First-principles data

Compound; Case; Functional; Remark; Result
an O vacancy with added NH near the interface of amorphous Al2O3 on amorphous InGaZnO4; 6.4 Å into the amorphous InGaZnO4 from interface 1; HSE06; "one site in one model; the defect moves or rebonds away from this site; a lower structure may be missing; the passivant doesn't stay bonded at the defect; includes a wider rearrangement of the stack; an unsure charge correction; its depth differs with its charge; not checked against measurements"; "NH-radical binding energy (bound if >0), q = +2 before and after binding 1.28 eV; binding energy relative to an isolated NH radical (positive if bound) with the Fermi level at the valence band maximum of amorphous InGaZnO4 8.18 eV; NH binding energy referenced to the isolated radical (Fermi level at the center of the amorphous InGaZnO4 bandgap, positive if favorable) 3.29 eV"
regular C-C bond with added NH near the interface of SiO2 on the polar faces of 4H-SiC (model 4); 1.1 Å inside 4H-SiC from interface 1, SiO2/4H-SiC on the (0001) Si face; r2SCAN; "one site in one model; the defect moves or rebonds away from this site; a lower structure may be missing; its depth differs with its charge; not checked against measurements"; NH-radical binding energy (bound if >0), q = +1 before and after binding 5.09 eV